DFT results

Compound & Space group & Theory & Mean atomic volume [Å³ per atom] \\
\hline
Tl₂BaBe₂F₈ & R3̄m, rhombohedral & r2SCAN+rVV10 & 14.8 \\
La₃AsO₃ & R3̄, rhombohedral & r²SCAN & 22.4 \\